First-principles data

Within optB88-vdW//rev-vdW-DF2, CCH₂CH₂CCCHCHC(ads) → CCH₂CH₂C(ads) + CCHCHC(ads) on O-covered Ir(111), initial O coverage 5.8 atoms nm⁻² (1.03 nm² cell) (remark: the same calculation in rev-vdW-DF2 missed its lab check on clean surfaces' barriers; the barrier may be too high, as the path starts above the reactants' lowest state; the layer rearranges into a higher form than its reference, and a lower one may exist) is found to have a reverse barrier height, E_b,rev, from products at infinite separation on the surface of 1.53 eV and an E_TS(covered) − E_TS(clean), both relative to the gas phase of 1.65 eV.
Within rev-vdW-DF2, bond cleavage in SiH₄* to yield SiH₃* and H* on Ru(0001) with an acetylacetonate adlayer of 2.5 ligands nm⁻² (1.59 nm² cell, acac: acetylacetonate) (remark: this method missed its lab check on clean surfaces' barriers) is found to have a reverse barrier height, E_b,rev, from products at infinite separation on the surface of 0.66 eV and an E_TS relative to the gas-phase reactant of -2.17 eV.
Within r2SCAN+rVV10//rev-vdW-DF2, the reaction HCl* → Cl* + H* on Mo(110) precovered with 5.3 C per nm² (1.12 nm² cell) (remark: the same calculation in rev-vdW-DF2 missed its lab check on clean surfaces' barriers; the surface itself rearranges; the layer rearranges into a lower form than its reference; the layer has a lower arrangement that the search missed; the saddle is mainly another motion than the bond's breaking) is found to have a reverse barrier height, E_b,rev, from products at infinite separation on the surface of 2.74 eV.
Within optB88-vdW//rev-vdW-DF2, HF(ads) → F(ads) + H(ads) on Rh(111) with 13.9 F atoms per nm² preadsorbed (1.01 nm² cell) (remark: the same calculation in rev-vdW-DF2 missed its lab check on clean surfaces' barriers; an adsorbed atom has sunk below the surface; the products may have a lower form, or attract; the top lies below the separated reactants or products) is found to have a reverse barrier height, E_b,rev, from products at infinite separation on the surface of -0.11 eV.
SiH₄(ads) → SiH₃(ads) + H(ads) on TiSi₂(111) (C54 phase, Si termination, Ti precoverage 17.6 nm⁻²) (1.36 nm² cell) was studied in RPBE//rev-vdW-DF2 (remark: the program warned about an electronic state; an adsorbed state may be short-lived; the saddle is mainly another motion than the bond's breaking), where its reverse barrier height, E_b,rev, from products at infinite separation on the surface equals 2.29 eV.
the splitting of surface-bound Ni(CH₂CHCH₂) into surface-bound Ni(CH₂CHCH) and H on the Al/Ni-terminated (110) face of NiAl already carrying 6.4 Al(CH₃) adsorbates per square nanometer (0.94 nm² cell) was studied in optB88-vdW//rev-vdW-DF2 (remark: the same calculation in rev-vdW-DF2 missed its lab check on clean surfaces' barriers; the layer rearranges into a higher form than its reference, and a lower one may exist; an adsorbed state may be short-lived), where its reverse barrier height, E_b,rev, from products at infinite separation on the surface equals 0.13 eV.
SiHCl₃(ad) → SiCl₃(ad) + H(ad) on Co/Si-terminated CoSi(100) precovered with 7.7 × 10¹⁴ O atoms/cm² (1.17 nm² cell) was studied in r2SCAN+rVV10//rev-vdW-DF2 (remark: the same calculation in rev-vdW-DF2 missed its lab check on clean surfaces' barriers; the surface itself rearranges; the energy of spin polarization is rev-vdW-DF2's; the layer rearranges into a lower form than its reference; an adsorbed state may be short-lived; the layer has a lower arrangement that the search missed; counts from the reactant's rearranged layer; the barrier may be too low, as DFT didn't follow the whole path; the slab's lower magnetic state isn't used), where its reverse barrier height, E_b,rev, from products at infinite separation on the surface equals 1.86 eV.
Within rev-vdW-DF2, the reaction AlH(CH3)2* → Al(CH3)2* + H* on Al-terminated θ-CuAl2(001) precovered with 21.9 Cu per nm² (1.46 nm² cell) (remark: this method missed its lab check on clean surfaces' barriers; the surface itself rearranges; the layer rearranges into a lower form than its reference; an adsorbed state may be short-lived; the layer has a lower arrangement that the search missed; the barrier may be too high, as the path starts above the reactants' lowest state; counts from the reactant's rearranged layer; the layer is metastable; the products may have a lower form, or attract; the top lies below the separated reactants or products) is found to have a reverse barrier height, E_b,rev, from products at infinite separation on the surface of -0.50 eV.
Within RPBE//rev-vdW-DF2, the dissociation of adsorbed Si₂Cl₆ into adsorbed SiCl₂SiCl₃ and Cl on O-covered, Si-terminated tetragonal MoSi₂(112) (9.7 O nm⁻²) (1.24 nm² cell) (remark: the surface itself rearranges; the layer rearranges into a lower form than its reference; the layer has a lower arrangement that the search missed; counts from the reactant's rearranged layer; the search may have missed a lower arrangement of the layer; may include a further rebuilding of the surface; the barrier may be too low, as DFT didn't follow the whole path) is found to have a reverse barrier height, E_b,rev, from products at infinite separation on the surface of 2.00 eV.